DFT results

hybrid DFT (HSE06) run on Cu3Au-type NaPb3, r2SCAN-optimized geometry finished: mean Fermi velocity = 11.6 ×10⁵ m/s